Simulation summary

- SrAlH4I (No. 2): PBEsol ΔSCF estimate estimated E_C − E_5d(Ce³⁺) 1.75 eV
- Li3SrAlO4 (No. 1): PBEsol, at the ground state's structure estimated E_C − E_5d(Ce³⁺) 1.35 eV